Computed values

When Sn₂OFBr (space group Cmme) (under +3.6% shear between [010] and [001]) is calculated with DFT-PBEsol, the total (electronic + ionic) dielectric constant is 50.5.
We ran DFT-r2SCAN on Hg₃STeSe (space group P2₁) and found that its mean atomic volume is 30.2 Å^3/atom.
When the Ir-Pt-Pd compound IrPt₂Pd (space group P4/mmm) (same cell size and shape as CoPt₂Pd) is calculated with DFT-PBEsol, the average Fermi velocity is 3.174 10⁵ m/s.
We ran DFT-HSE06 on Ga₂PSb (space group I-42d) and found that its mean atomic volume is 24.2 Å^3/atom.
When zirconium vanadium copper germanide (ZrVCu₂Ge₄) (space group P4mm) is calculated with HSE12, the density of electronic states g(E) within roughly 0.2 eV on either side of the Fermi level is 0.120 states/eV per atom.
We ran DFT-PBEsol on Al₃Ga₂P₂Sb₃ (space group R3m) and found that its electron effective mass is 0.18 m_e.
Experiment gives unstrained MgTe (β, wurtzite, P63mc) a band gap of 3.49 eV (direct). When wurtzite MgTe (space group P63mc) (-3% uniaxial strain along [11-20]) is calculated with LAK, the theoretical electronic band gap is 3.13 eV.
We ran DFT-r2SCAN on Zn₄SiGeO₈ (space group F-43m) (remark: without LO-TO splitting) and found that its highest phonon wavenumber at q = 0 (without LO–TO splitting) is 797 cm⁻¹.
We ran r²SCAN+SOC on the Ti-W-Zn compound TiWZn₄ (space group P4/mmm) and found that its theoretical electronic band gap is 0.00 eV.
We ran DFT (LDA) on lead cadmium selenide (Pb₃CdSe₄) (space group C2/m) and found that its lowest optical phonon frequency at Γ (imaginary shown as negative) is 50.36 cm⁻¹.
Experiment gives unstrained FeSi2 (Cmce) a band gap of 0.88 eV (thermal gap extrapolated to 0 K, intrinsic range, resistivity vs temperature). When fluorite-type iron disilicide ((111) biaxial strain, ε = -1%) is calculated with DFT-HSE06, the theoretical electronic band gap is 0.00 eV.
We ran DFT-PBEsol on GaNbO₄ (gallium niobate) (space group C2/m) ((010) biaxial strain, ε = +1.5%) and found that its lowest optical phonon frequency at Γ (imaginary shown as negative) is 113.9 cm⁻¹.
When MgHgTe2 (space group Pmn21) is calculated with DFT-PBEsol, the lowest optical phonon frequency at Γ (imaginary shown as negative) is 21.85 cm⁻¹.
In experiments on TiSe (phase not stated), the formation enthalpy is -222 kJ/mol (298.15 K, provisional value, uncertainty 42 kJ/mol, phase homogeneity range uncertain, calorimetry). We ran DFT-HSE06 on TiSe (titanium monoselenide) (space group Pnma) and found that its E_f is -1.25 eV per atom.
We ran DFT-r2SCAN on the Mn-Nb-Pt compound MnNbPt₂ (space group P4/mmm) and found that its total magnetic moment per atom is 0.49 μB per atom.
When Rb₂HOBr (space group P2₁/m) (-0.5% strain applied along the [001] axis) is calculated with DFT-PBEsol, the elastic strain energy is 0.046 meV atom⁻¹ and the applied uniaxial stress (σ > 0 for tension) is -0.115 GPa.
When zinc manganese fluoride (ZnMnF₆) (space group R-3) is calculated with WC, the maximum site-projected spin moment is 2.657 Bohr magnetons.
We ran DFT-r2SCAN on Ta2CuCS2 (space group P3m1) and found that its density of electronic states g(E) within roughly 0.2 eV on either side of the Fermi level is 0.200 states/eV per atom, its orientationally averaged unscreened plasma frequency is 4.062 eV, its ab-plane unscreened plasma frequency is 4.860 eV, its c-axis Drude plasma frequency is 1.499 eV, its bulk resistivity × MFP, directional mean is 20.85 10⁻¹⁶ Ω m² and its resistivity–mean free path product in the basal plane is 14.71 10⁻¹⁶ Ω m².
When zinc-blende AlP (space group F-43m) (-1% biaxial strain in the (110) plane) is calculated with DFT-PBEsol, the elastic strain energy is 2.253 meV atom⁻¹ and the direction-averaged in-plane stress σip (positive for tension) is -1.761 GPa.
We ran DFT-r2SCAN on BaSrCaFeSe6 (space group F-43m) (remark: without LO-TO splitting) and found that its highest phonon wavenumber at q = 0 (without LO–TO splitting) is 253 cm⁻¹.
We ran r²SCAN+rVV10 on the Hf-Co-Rh-Zn compound Hf₈CoRhZn₂ (space group I4/mmm) and found that its theoretical electronic band gap is 0.00 eV.
When Tl₂H₂I₃Br (space group Fmm2) (+1% (001) biaxial strain, out-of-plane dimension fixed) is calculated with HISS, the theoretical electronic band gap is 3.05 eV.
We ran PET-OMAD-S (machine-learned potential) on tin copper sulfide (SnCuS₂) (space group Pmna) and found that its lowest optical phonon frequency at Γ (imaginary shown as negative) is -98.47 cm⁻¹.
When Al₃GaAsSb₃ (space group Amm2) is calculated with N12, the Hill-averaged shear modulus GH is 32.25 GPa, the polycrystalline Young's modulus (Hill) is 81.30 GPa, the Poisson's ratio (Voigt–Reuss–Hill average) is 0.261, the estimated Vickers hardness (empirical correlation) is 4.870 GPa, the speed of sound (longitudinal, polycrystalline) is 4.689 km/s and the polycrystalline transverse sound velocity is 2.668 km/s.
When Bi₂TmO₄Br (space group P4/mmm) is calculated with DFT-HSE06, the total magnetic moment per atom is 0.25 μB per atom.
When PtRhCu2 (space group Cmmm) is calculated with optB88-vdW, the density of electronic states g(E) within roughly 0.2 eV on either side of the Fermi level is 1.495 states/eV per atom and the average Fermi velocity is 2.627 10⁵ m/s.
We ran SevenNet-0 (machine-learned potential) on double perovskite TaScBa₂O₆ and found that its mean atomic volume is 14.4 Å^3/atom.
We ran rMS-RPBEl on the Al-La-Y compound AlLa₂Y (space group P4mm) and found that its density of electronic states g(E) within roughly 0.2 eV on either side of the Fermi level is 1.081 states/eV per atom and its average Fermi velocity is 2.869 10⁵ m/s.
We ran DFT-PBEsol on Si₂CGe (space group P3m1) (+2.4% (0001) biaxial strain, out-of-plane dimension fixed) and found that its density of electronic states g(E) within roughly 0.2 eV on either side of the Fermi level is 0.235 states/eV per atom, its average Fermi velocity is 4.682 10⁵ m/s, its orientationally averaged unscreened plasma frequency is 3.240 eV, its ab-plane unscreened plasma frequency is 3.701 eV, its c-axis Drude plasma frequency is 2.024 eV and its bulk resistivity × MFP, directional mean is 24.86 10⁻¹⁶ Ω m².
When the Pd-Mn compound PdMn₇ (space group Fm-3m) is calculated with PBEsol+SOC (remark: doubtful), the density of electronic states g(E) within roughly 0.2 eV on either side of the Fermi level is 1.518 states/eV per atom, the maximum site-projected spin moment is 0.412 Bohr magnetons and the max. abs. orbital moment on a single atom is 0.007 Bohr magnetons.
When FeSn4 (space group I4/mmm) is calculated with DFT-PBEsol, the E_f is -0.01 eV per atom.
We ran DFT-r2SCAN on magnesium beryllium arsenide (MgBe₂As₂) (space group P-3m1) and found that its Hill-averaged shear modulus GH is 52.37 GPa, its polycrystalline Young's modulus (Hill) is 129.7 GPa, its single-crystal elastic constant C11 is 180.7 GPa, its single-crystal elastic constant C12 is 41.86 GPa and its single-crystal elastic constant C13 is 33.54 GPa.